When an O atom (bonded to 4 In; 2.97 Å from the defect) at an O vacancy holding one H (charge +1; as H on metal; the missing O was bonded to 4 In; nearest metals In at 2.1 Å, In at 2.1 Å, In at 2.5 Å, In at 2.9 Å and Zn at 3.7 Å) in amorphous InGaZnO_x (In/Ga/Zn molar ratio 10/1/1) is calculated with LAK on r2SCAN geometries (remark: such values missed their lab check; a learned potential made the glass), the ¹⁷O quadrupole coupling constant (C_Q) is 2.52 MHz. When an O atom (bonded to 1 In and 2 Ga; 3.66 Å from the defect) at interstitial H (charge +1; as a hydroxyl; nearest metals Ga at 2.2 Å, In at 2.6 Å, In at 2.6 Å, In at 2.7 Å and In at 2.7 Å) in amorphous indium gallium oxide with an atomic In:Ga ratio of 3:1 is calculated with LAK on r2SCAN geometries (remark: such values missed their lab check; a learned potential made the glass), the ¹⁷O quadrupole coupling constant (C_Q) is 4.54 MHz. We ran LAK on r2SCAN geometries on an O atom (bonded to 3 Ga; 2.61 Å from the defect) at an O vacancy (charge 0; the missing O was bonded to 3 Ga; nearest metals Ga at 1.4 Å, Ga at 1.5 Å, Ga at 2.8 Å, Ga at 3.2 Å and Ga at 3.3 Å) in Ga2O3 (amorphous) (remark: such values missed their lab check; a learned potential made the glass) and found that its ¹⁷O quadrupole coupling constant (C_Q) is 5.66 MHz. We ran HSE06 on r2SCAN geometries on an O atom (bonded to 2 Ga and 1 Zn; 3.71 Å from the defect) at interstitial H (charge +1; as a hydroxyl; nearest metals Ga at 2.4 Å, Zn at 2.5 Å, Zn at 2.6 Å, Ga at 2.8 Å and Ga at 3.1 Å) in amorphous gallium zinc oxide with an atomic Ga:Zn ratio of 2:1 (remark: such values missed their lab check; a learned potential made the glass) and found that its ¹⁷O quadrupole coupling constant (C_Q) is 5.59 MHz.